First-principles data

We ran r2SCAN on Al5Rh6Zn (Cmmm) and found that its number of electrons in occupied 4d states per Rh atom is 8.5, its occupied Rh 4d band center relative to the Fermi level is -3.20 eV, its number of electrons in occupied 3d states per Zn atom is 10, its occupied Zn 3d band center relative to the Fermi level is -7.47 eV, its number of electrons in occupied 3p states per Al atom is 2.1 and its occupied Al 3p band center relative to the Fermi level is -4.56 eV.
We ran r2SCAN on C2GaHf4In (P-6m2) and found that its incompressibility is 144 GPa.